Computed values

Pb2TeBr2 [C2/m] by MS-B86bl → calculated energy gap 1.83 eV
ordered MgAu2Se1.5S2.5 [P1] by optPBE-vdW → CBM effective mass 1.07 m₀